First-principles data

PET-MAD-S 1.6 (machine-learned potential) gives Ta3Nb3Cd3Ag in Amm2 an isotropic aggregate VS of 2.112 km s⁻¹ and a Debye characteristic temperature from elastic data of 265.7 K. r²SCAN predicts that AuH2Li in #166 (uniaxial [11-20] strain of -3%, laterally clamped) has a strain energy of 1.876 meV per atom and a uniaxial stress (tension positive) of -1.967 GPa. PET-MAD-S 1.6 (machine-learned potential) gives HgW8 in #139 a GH of 96.17 GPa, a polycrystalline Young's modulus (Hill) of 254.5 GPa, a single-crystal elastic constant C11 of 311.3 GPa, a single-crystal elastic constant C12 of 221.9 GPa, a single-crystal elastic constant C13 of 168.9 GPa and a single-crystal elastic constant C33 of 419.7 GPa. r²SCAN gives MgMoN2 in #194 (+4.5% equibiaxial strain in (10-10), other strain components zero) a minimum optical phonon frequency ω_min at the Γ point (imaginary modes negative) of 94.89 cm⁻¹, an average electronic part of the relative permittivity of 11.65 and a polarization-averaged long-wavelength refractive index of 3.413. r²SCAN predicts that VAu4 in C2/m has a calculated VBM–CBM gap of 0.0 eV. r2SCAN+rVV10 gives Ag2Al2Cu3 in #12 a calculated VBM–CBM gap of 0.0 eV. HSE06 predicts that GeHInSr in #156 has a calculated direct gap Eg,dir of 1.145 eV. mTASK predicts that PVO4 in I41/amd has a magnetization M of 0.3 μ_B/atom. r²SCAN predicts that ordered Ga0.2Al0.8As0.6Sb0.4 in #160 has a cell length a of 4.150 Å, a cell parameter along the c axis of 50.93 Å, a mass density of 4.236 g/cm^3 and a mean nearest-neighbour (NN) spacing of 2.500 Å. PBEsol predicts that RuSi2Ti2 in #71 (+0.8% equibiaxial strain in (001)) (remark: without LO-TO splitting) has a highest-frequency Γ mode without LO–TO splitting of 493 cm⁻¹. r²SCAN predicts that Ba2FN2 in #15 (+1% equibiaxial strain in (001)) has a minimum optical phonon frequency ω_min at the Γ point (imaginary modes negative) of 63.92 cm⁻¹. r²SCAN gives SrPdO3 in P63mc a formation energy from the elements of -1.6 eV per atom. HSE06 gives Cd5HgS6 in #156 (remark: doubtful: it includes the strain energy of another functional's geometry) a formation energy from the elements of -0.7 eV per atom. r²SCAN predicts that AgF6GeTl in #149 (-3% equibiaxial strain in (0001)) has a minimum optical phonon frequency ω_min at the Γ point (imaginary modes negative) of -49.26 cm⁻¹, an average electronic part of the relative permittivity of 2.350, a polarization-averaged long-wavelength refractive index of 1.533 and an extraordinary minus ordinary refractive index of -0.011. r2SCAN+D3(BJ) gives MgSnO3 in P21/m a cell volume per atom of 14 Å³/atom. r²SCAN gives CdMgTe3Zn in #9 a conduction-band effective mass of 0.14 m0.